Simulation summary

- Na3CaYSe4 (P-43m): DFT (r2SCAN) hole mass (harmonic mean over directions) 1.227 m_e
- TaNb2BiO10 (Amm2), lattice parameters set to TaNb2VO10 values: optB88-vdW (remark: doubtful) hole mass (harmonic mean over directions) 1.801 m_e